[HSE03] TaSi6C7 (space group R3m), N substituting for C (site 2 of 7), 14.3% N: density of states within about 0.4 eV of the Fermi level = 0.135 states/eV per atom